gaseous In(acnac), acnac: 4-methylamino-3-penten-2-onato by ωB97M-V//PBE0-D3(BJ) → ground-state spin multiplicity 1